DFT results

| Compound | Symmetry | Method | Remark | Result |
|---|---|---|---|---|
| TlGaO3 (thallium gallium oxide) | C2/m | r²SCAN+rVV10 | - | average volume per atom 13 Å³ per atom |
| F-43m ZnS(110) on P-3m1 Sm2O2Se(01-11) | - | r²SCAN+rVV10 | - | work per unit area to separate the interface into two free surfaces 0.569 J/m^2; shortest nearest-neighbour distance across the interface 2.05 Å; interfacial dipole 0.912 eV |
| P-3m1 Ba5Ta4O15(0001) covered by Fm-3m K2Te(111) | - | r²SCAN+rVV10 | - | work per unit area to separate the interface into two free surfaces 0.884 J/m^2; shortest nearest-neighbour distance across the interface 2.74 Å; interfacial dipole 0.779 eV |
| F-43m ZnS(110) covered by Pm-3n Mo3Si(110) | - | r²SCAN+rVV10 | this method failed a lab check: work of separation | work per unit area to separate the interface into two free surfaces 2.19 J/m^2 |